Calculated properties

We ran PBEsol+DMFT on rhenium substituting for manganese (Re_Mn) in Ti2MnIr2CoAl2 (P-4m2) (1 in 4) and found that its largest local d moment surviving at long times in the paramagnet is 0.799 μB and its largest instantaneous d-electron local moment is 2.038 μB.
When a (100)-oriented surface of Ti2Pt intermetallic (I4/mmm) (9.4 Å film) is calculated with HSE06, the calculated energy band gap is 0.00 eV.
When a (010)-oriented surface of ordered In0.6Al0.4P0.6Sb0.4 (Cm) (6.3 Å film) is calculated with PBEsol, the calculated energy band gap is 0.35 eV.
When Hf3TiNb2CoSb2 (Amm2) is calculated with MACE-MPA-0 (machine-learned potential), the G_H is 56.14 GPa, the Hill Young's modulus E_H is 149.9 GPa, the max. Γ phonon freq. (computed cell) is 193.2 cm⁻¹, the Hf3Ti3CoSb2–Hf3Nb3CoSb2 mixing energy (P-62m endmembers as reference) is -3.031 meV per atom, the isotropic Poisson ratio (VRH) is 0.335 and the polycrystalline longitudinal sound velocity is 4.689 km s⁻¹.
When Ag3Rh3Co6Al4 intermetallic (Cm) is calculated with HSEsol, the net magnetic moment μ is 0.71 μ_B/atom.
We ran PBEsol on a (10-10) thin film of Hf3RhPd2Al3 intermetallic (about 12 Å thick (on the ordered crystal's own axes)) and found that its work function φ is 4.03 eV.
When the (101) surface of YNi2Cu4 (I4/mmm) (11.3 Å film) is calculated with HSE12s+SOC, the calculated energy band gap is 0.00 eV.
We ran PBEsol on ordered Sn0.25Ge0.5Si0.25Te1.25S0.75 (P1) (remark: doubtful) and found that its directional harmonic mean hole mass ⟨1/m_h*⟩⁻¹ is 0.700 m0.
Experiment gives I2 (orthorhombic) a band gap of 1.3 eV (approximate value). When iodine (C2) is calculated with HSE06+D3(BJ), the calculated widest gap in the density of states around E_F is 1.659 eV and the calculated highest occupied to lowest unoccupied eigenvalue gap is 1.659 eV.
When NaLa2TlTe4 (sodium lanthanum thallium telluride) (P2/m) is calculated with r2SCAN, the lattice constant a is 8.092 angstrom, the b-axis lattice constant is 4.665 angstrom and the lattice parameter c is 8.286 angstrom.
We ran HSE06 on KGeF2Cl (P2_1/m) and found that its average volume per atom is 23.8 A^3/atom.
We ran N12 on a sheet of W3Mo2S10 (Cm) (2 layers) (remark: doubtful) and found that its IP is 5.19 eV.
We ran r2SCAN on Y3AgZn2 intermetallic (P4/mmm) and found that its electronic density of states near the Fermi level (within about 0.2 eV) is 0.776 states/eV per atom.
When a (110)-oriented surface of LaPt intermetallic (Fm-3m) (4.2 Å film) is calculated with vdW-DF-cx (remark: doubtful: it includes the strain energy of another functional's geometry), the γ_surf is 1.17 J/m^2.
We ran HSE06 on a (100) thin film of La2Pd2Ge (lanthanum palladium germanide) (about 11 Å thick (on the ordered crystal's own axes)) and found that its calculated energy band gap is 0.00 eV.
When YbNi2As2 (ytterbium nickel arsenide) (Fmmm) is calculated with HSE06, the calculated energy band gap is 0.00 eV.
We ran r2SCAN on MgYAu2 intermetallic (P6_3/mmc) and found that its average volume per atom is 21.1 A^3/atom.
When HfSnGe2O8 (Imm2) is calculated with HSE12s+SOC, the calculated widest gap in the density of states around E_F is 3.901 eV and the calculated highest occupied to lowest unoccupied eigenvalue gap is 3.901 eV.
When magnesium substituting for manganese (Mg_Mn) in TbMn2Si2 (terbium manganese silicide) (I4/mmm) (1 in 10) is calculated with PBEsol (remark: not the ground state), the lattice constant a is 3.868 angstrom, the lattice parameter c is 10.28 angstrom, the ⟨d_NN⟩ (dopant site, 4-fold coordination) is 2.497 angstrom and the per-atom volume change ΔV/V_0 is 2.322 %.
We ran PBEsol on a (11-20)-oriented surface of ordered Mg0.4Cd0.6S0.8Se0.2 (R3m) (4.1 Å film) and found that its γ_surf is 0.40 J/m^2.
When MgHfTiO5 (magnesium hafnium titanium oxide) (Cmc2_1) is calculated with r²SCAN-L (remark: doubtful: it includes the strain energy of another functional's geometry), the MgTi2O5–MgHf2O5 mixing energy (Cmcm endmembers as reference) is 11.22 meV per atom.
When the (101) surface of Hf4GeSi (P4/mcc) (10.2 Å film) is calculated with PBEsol, the calculated energy band gap is 0.00 eV.
We ran HSE06 on a neutral missing aluminum atom (v_Al) (next to 4 As) in ordered In0.5Al0.5P0.5As0.5 (Pmm2) (32-atom cell) (remark: doubtful: the moment doesn't fit the electron count, so bands are partly filled on this k-mesh) and found that its calculated widest gap in the density of states around E_F is 0.953 eV, its calculated highest occupied to lowest unoccupied eigenvalue gap is 0.000 eV, its total magnetization of the cell is 2 μB and its largest single-site spin moment (m_max) is 0.339 μB.
We ran HSE06 on the (10-10) surface of Sc3Pt3CuGe2 (P-62m) (22.7 Å film) and found that its electronic density of states near the Fermi level (within about 0.2 eV) is 0.396 states/eV per atom.